Calculated properties

compound  symmetry  case  functional  remark  result
free-standing Hf0.5Zr0.5O2 slab (parent phase: monoclinic P21/c, orientation: (011), cation layers: 12)  -  Hf and Zr in alternate planes, bare  r2SCAN+rVV10  not checked against measurements  mean surface M–(μ_2-O) bond distance 1.98 Å; mean QTAIM charge of surface O with 2 nearest-neighbour cations -1.21 e; mean surface M–(μ_3-O) bond distance 2.12 Å; mean QTAIM charge of surface O with 3 nearest-neighbour cations -1.32 e
hcp-Ru STGB (11-21)[1-100] with Zn solute  -  one solute atom per 0.84 nm²  r2SCAN  not checked against measurements; the host has moments that may be an artifact  surface segregation energy from a substitutional site in bulk Ru, solute left at its as-cleaved site (negative if bound) -1.83 eV
4H-SiC  P63mc  Y on Si's site, 4H polytype, charge 0, spin 1/2, on the quasi-cubic site of Si, about Cs symmetry  r2SCAN on HSE06 geometries  -  total spin population on the C atoms 0.89 electrons; total spin population on the Si atoms 0.03 electrons; total spin population on the Y atoms 0.09 electrons
wurtzite AlN doped with 25% Er on the cation sites  -  stress-free, one quasi-random Al36Er12N48 cell, lowest unconstrained path found for polarization reversal in 48 formula units  PBEsol  not checked against measurements  activation barrier for ferroelectric switching 66.5 meV per formula unit
pseudomorphic Co overlayer on bare TiN(111)-Ti  -  3 monolayers  r2SCAN+rVV10  the slab's magnetism may be an artefact  work function Φ 4.04 eV; nearest-neighbour distance between first-layer atoms and substrate Ti atoms 2.65 Å; QTAIM (Bader) charge per atom of the first layer -0.54 e; magnitude of the Hirshfeld spin moment per top-layer atom 2.14 μ_B; top-layer d-band center, εd − EF -1.97 eV
A15 AlMo3  -  r2SCAN structure  LAK  -  ρ₀λ product (constant mean free path approximation) 14.0 ×10⁻¹⁶ Ω m²
gas-phase dissociative electron attachment e⁻ + BuPO3H2 → CH2CH2P(O)(OH)2⁻ (rearranged) + C2H5  -  parent molecule: butylphosphonic acid  r2SCAN-D4//ωB97X-D3(BJ)  not checked against measurements  reaction threshold energy from thermochemistry at 0 K 0.08 eV
one Ca atom on free-standing monolayer 1H-MoS2 with two neighbouring S vacancies in the upper face  -  -  rev-vdW-DF2 on r2SCAN+rVV10 geometries  the same calculation in r2SCAN+rVV10 missed its lab check; a site away from the opening is lower  binding strength at the deepest site, measured from the isolated atom (positive if bound) 3.74 eV; energy of the most strongly bound site measured from the adatom state on the pristine sheet -2.39 eV